According to SevenNet-0 (machine-learned potential), tetragonal Sc₂NiAg [P4/mmm, #123] has a shear modulus (Hill average) of 20.79 GPa, a Young's modulus (Hill average) of 57.61 GPa, an elastic constant C11 of 113.6 GPa, an elastic constant C12 of 66.51 GPa, an elastic constant C13 of 71.95 GPa and an elastic constant C33 of 105.2 GPa.

At the DFT-r2SCAN level, tetragonal CdInAlSe₄ [I4̄, #82] shows a formation energy of -0.86 eV/atom.